| Formula | Symmetry | Theory | Real part of the dielectric function at 633 nm | Dielectric loss factor ε″ at 633 nm wavelength |
|---|---|---|---|---|
| AgZn3 | Pmmn | r²SCAN | -2.2 | 27 |
| TmCo3B2 | P6/mmm | r²SCAN | -1.6 | 20 |